Simulation summary

| crystal | symmetry | theory | result |
|---|---|---|---|
| InSn4Te5 | R-3m | r2SCAN+rVV10 | interband contribution to ε2 at 3 eV 17; interband contribution to ε2 at 5 eV 2.6 |
| TmPtGe2 | Immm | r2SCAN | interband contribution to ε2 at 3 eV 15; interband contribution to ε2 at 5 eV 10 |
| La2YIn | P4/mmm | r2SCAN | interband contribution to ε2 at 0.5 eV 66; interband contribution to ε2 at 0.75 eV 45; interband contribution to ε2 at 1 eV 38; interband contribution to ε2 at 1.25 eV 42; interband contribution to ε2 at 1.5 eV 34; interband contribution to ε2 at 2 eV 18 |
| Mg6InGa5 | Immm | r2SCAN | interband contribution to ε2 at 3 eV 12; interband contribution to ε2 at 5 eV 1.8 |